Within RPBE//r2SCAN+rVV10, gaseous AlI3 (remark: only r2SCAN+rVV10 has a lab check's verdict) is found to have a ΔE_dimerization per dimer (negative if bound) of -0.63 eV.
gaseous InF2Cl was studied in rev-vdW-DF2//r2SCAN+rVV10 (remark: only r2SCAN+rVV10 has a lab check's verdict), where its ΔE_dimerization per dimer (negative if bound) equals -1.80 eV.